Computed values

compound  case  method  remark  result
amorphous Ga2O3  Ga atom (neighbours O at 1.85, 1.85, 1.88 and 1.89 Å; nearest metal Ga at 2.97 Å; 5.01 Å from the defect) at an O vacancy holding one H (charge 0; as H on metal; the missing O was bonded to 3 Ga; nearest metals Ga at 1.7 Å, Ga at 1.9 Å, Ga at 2.5 Å, Ga at 3.3 Å and Ga at 3.3 Å)  LAK on r2SCAN geometries  not checked against measurements; a learned potential made the glass; the isotropic part lacks core polarization; this form is never the stable one in HSE06  ⁶⁹Ga isotropic HFC constant 108 MHz; ⁶⁹Ga principal hyperfine coupling (smallest in magnitude) 104 MHz; intermediate-magnitude principal value of the ⁶⁹Ga hyperfine tensor 105 MHz; principal ⁶⁹Ga HFCC (largest in magnitude) 116 MHz
amorphous InGaZnO4 of low density (5.53 g/cm³)  Ga atom (neighbours O at 1.82, 1.82, 1.89 and 1.89 Å; nearest metal Zn at 2.90 Å; 4.36 Å from the defect) at interstitial H (charge 0; as H on metal; nearest metals Zn at 1.8 Å, In at 2.2 Å, In at 3.0 Å, Zn at 3.1 Å and Zn at 3.3 Å)  LAK on r2SCAN geometries  a learned potential made the glass; the structure isn't a minimum in HSE06; the isotropic part lacks core polarization; this form is never the stable one in HSE06  ⁶⁹Ga isotropic HFC constant 11.1 MHz; ⁶⁹Ga principal hyperfine coupling (smallest in magnitude) 9.0 MHz; intermediate-magnitude principal value of the ⁶⁹Ga hyperfine tensor 9.3 MHz; principal ⁶⁹Ga HFCC (largest in magnitude) 15.2 MHz
amorphous In-Ga-Zn oxide (In:Ga:Zn = 2:3:1)  metal with the most spin at an O vacancy holding one H (charge 0; with one electron trapped on metals)  r2SCAN  not checked against measurements; a learned potential made the glass; this method's Ga and In couplings were 30 to 70% too small in two measured radicals; the isotropic part lacks core polarization; such forms are almost never the stable ones; some sites may ionize in a larger cell  isotropic ⁶⁹Ga hyperfine coupling (highest of 4 sites where that is Ga) 3378 MHz; scatter (1σ) of the isotropic ⁶⁹Ga hyperfine coupling (over 4 sites where that is Ga) 889 MHz
a-In-Ga-O (cation ratio In:Ga = 1:5)  Ga atom (neighbours O at 1.83, 1.88, 1.97, 2.01 and 2.04 Å; H at 2.05 Å; nearest metal Ga at 2.98 Å; 2.03 Å from the defect) at an O vacancy holding one H (charge 0; as H on metal; the missing O was bonded to 3 Ga; nearest metals Ga at 1.8 Å, Ga at 2.0 Å, Ga at 2.7 Å, Ga at 3.1 Å and Ga at 3.4 Å)  r2SCAN  not checked against measurements; a learned potential made the glass; this method's Ga and In couplings were 30 to 70% too small in two measured radicals; the isotropic part lacks core polarization; this form is never the stable one in HSE06  ⁶⁹Ga isotropic HFC constant 95.0 MHz; ⁶⁹Ga principal hyperfine coupling (smallest in magnitude) 90.0 MHz; intermediate-magnitude principal value of the ⁶⁹Ga hyperfine tensor 91.0 MHz; principal ⁶⁹Ga HFCC (largest in magnitude) 103 MHz
a-Ga-Zn-O (cation ratio Ga:Zn = 1:1)  Ga atom (neighbours O at 1.84, 1.85, 1.89 and 1.89 Å; nearest metal Zn at 2.76 Å; 3.62 Å from the defect) at interstitial H (charge 0; as H on metal; nearest metals Zn at 1.8 Å, Zn at 1.9 Å, Zn at 3.0 Å, Ga at 3.2 Å and Zn at 3.3 Å)  r2SCAN  a learned potential made the glass; the structure isn't a minimum in HSE06; this method's Ga and In couplings were 30 to 70% too small in two measured radicals; the isotropic part lacks core polarization; this form is never the stable one in HSE06  ⁶⁹Ga isotropic HFC constant -18.7 MHz; ⁶⁹Ga principal hyperfine coupling (smallest in magnitude) -17.2 MHz; intermediate-magnitude principal value of the ⁶⁹Ga hyperfine tensor -18.8 MHz; principal ⁶⁹Ga HFCC (largest in magnitude) -19.9 MHz
a-Ga-Zn-O (cation ratio Ga:Zn = 5:1)  Ga atom (neighbours O at 1.84, 1.84 and 1.94 Å; nearest metal Ga at 3.01 Å; 1.75 Å from the defect) with the most spin in its sphere at an O vacancy (charge +1; the missing O was bonded to 3 Ga; nearest metals Ga at 1.8 Å, Ga at 1.9 Å, Ga at 2.9 Å, Zn at 3.7 Å and Ga at 3.7 Å)  LAK on r2SCAN geometries  not checked against measurements; a learned potential made the glass; the isotropic part lacks core polarization; this form is never the stable one in HSE06  ⁶⁹Ga isotropic HFC constant 3172 MHz; ⁶⁹Ga principal hyperfine coupling (smallest in magnitude) 3092 MHz; intermediate-magnitude principal value of the ⁶⁹Ga hyperfine tensor 3094 MHz; principal ⁶⁹Ga HFCC (largest in magnitude) 3330 MHz
amorphous In-Ga-Zn-O (In:Ga:Zn = 1:3:2)  Ga atom (neighbours O at 1.82, 1.83, 1.87 and 1.88 Å; nearest metal Ga at 2.91 Å; 4.63 Å from the defect) at an O vacancy (charge +1; the missing O was bonded to 3 Ga; nearest metals Ga at 1.9 Å, Ga at 1.9 Å, Ga at 2.1 Å, Ga at 3.5 Å and Ga at 3.6 Å)  LAK on r2SCAN geometries  not checked against measurements; a learned potential made the glass; the isotropic part lacks core polarization; this form is never the stable one in HSE06  ⁶⁹Ga isotropic HFC constant 58.7 MHz; ⁶⁹Ga principal hyperfine coupling (smallest in magnitude) 56.6 MHz; intermediate-magnitude principal value of the ⁶⁹Ga hyperfine tensor 56.7 MHz; principal ⁶⁹Ga HFCC (largest in magnitude) 62.7 MHz
a-Ga-Zn-O (cation ratio Ga:Zn = 2:1)  Ga atom (neighbours O at 1.84, 1.85, 1.88 and 1.94 Å; nearest metal Ga at 2.75 Å; 2.06 Å from the defect) at an O vacancy (charge +1; the missing O was bonded to 3 Ga; nearest metals Ga at 1.9 Å, Ga at 2.1 Å, Ga at 2.4 Å, Ga at 2.8 Å and Zn at 3.1 Å)  HSE06 on r2SCAN geometries  not checked against measurements; a learned potential made the glass; this method's Ga and In couplings were 30 to 70% too small in two measured radicals; the isotropic part lacks core polarization; this form is never the stable one in HSE06  ⁶⁹Ga isotropic HFC constant 138 MHz; ⁶⁹Ga principal hyperfine coupling (smallest in magnitude) 123 MHz; intermediate-magnitude principal value of the ⁶⁹Ga hyperfine tensor 126 MHz; principal ⁶⁹Ga HFCC (largest in magnitude) 167 MHz
amorphous In-Ga-Zn-O (In:Ga:Zn = 1:1:2)  Ga atom (neighbours O at 1.83, 1.84 and 1.87 Å; nearest metal Zn at 2.95 Å; 1.78 Å from the defect) with the most spin in its sphere at an O vacancy (charge +1; the missing O was bonded to 1 Ga and 2 Zn; nearest metals Ga at 1.8 Å, Zn at 2.0 Å, Zn at 2.4 Å, Zn at 3.5 Å and Zn at 3.7 Å)  HSE06 on r2SCAN geometries  not checked against measurements; a learned potential made the glass; this method's Ga and In couplings were 30 to 70% too small in two measured radicals; the isotropic part lacks core polarization; this form is never the stable one in HSE06  ⁶⁹Ga isotropic HFC constant 1477 MHz; ⁶⁹Ga principal hyperfine coupling (smallest in magnitude) 1414 MHz; intermediate-magnitude principal value of the ⁶⁹Ga hyperfine tensor 1418 MHz; principal ⁶⁹Ga HFCC (largest in magnitude) 1599 MHz
amorphous In-Ga-Zn-O (In:Ga:Zn = 4:2:3)  Ga atom (neighbours O at 1.83, 1.88, 1.89 and 2.28 Å; nearest metal Zn at 2.83 Å; 1.8 Å from the defect) at an O vacancy (charge +1; the missing O was bonded to 1 In and 2 Ga; nearest metals Ga at 1.8 Å, In at 1.9 Å, Ga at 2.9 Å, In at 3.0 Å and Zn at 3.3 Å)  r2SCAN  not checked against measurements; a learned potential made the glass; this method's Ga and In couplings were 30 to 70% too small in two measured radicals; the isotropic part lacks core polarization; this form is never the stable one in HSE06  ⁶⁹Ga isotropic HFC constant 627 MHz; ⁶⁹Ga principal hyperfine coupling (smallest in magnitude) 581 MHz; intermediate-magnitude principal value of the ⁶⁹Ga hyperfine tensor 584 MHz; principal ⁶⁹Ga HFCC (largest in magnitude) 715 MHz
amorphous In-Ga-Zn-O (In:Ga:Zn = 5:1:6)  Ga atom (neighbours O at 1.84, 1.85, 1.86 and 1.87 Å; nearest metal Zn at 2.96 Å; 4.48 Å from the defect) at an O vacancy holding two H (charge +1; as one H on metal and a hydroxyl; the missing O was bonded to 2 In and 1 Ga; nearest metals Ga at 1.9 Å, In at 2.4 Å, In at 2.5 Å, Zn at 3.2 Å and Zn at 3.7 Å)  LAK on r2SCAN geometries  not checked against measurements; a learned potential made the glass; the isotropic part lacks core polarization; this form is never the stable one in HSE06  ⁶⁹Ga isotropic HFC constant 73.0 MHz; ⁶⁹Ga principal hyperfine coupling (smallest in magnitude) 69.2 MHz; intermediate-magnitude principal value of the ⁶⁹Ga hyperfine tensor 69.6 MHz; principal ⁶⁹Ga HFCC (largest in magnitude) 80.2 MHz